Computed values

Within r2SCAN, Li3FeN2 in Pmma is found to have a B0 of 109 GPa.